reactant complex of the gas-phase ligand exchange Cu(acac)2 + BCl3 → Cu(acac)Cl + BCl2OC(CH3)(CHC(CH3)(O)), doublet; acac: acetylacetonate / ωB97X-D3(BJ) / length of the Cu–O bond that is cleaved in the reaction 1.98 Å / Mayer bond index of the Cu-O bond that the reaction cleaves 0.80 / length of the B–Cl bond that is cleaved in the reaction 1.87 Å / Mayer bond index of the B-Cl bond that the reaction cleaves 1.05 / Cu-Cl bond distance (bond that forms during the reaction) 2.66 Å / Mayer bond order (MBO) of the Cu–Cl bond created during the reaction 0.21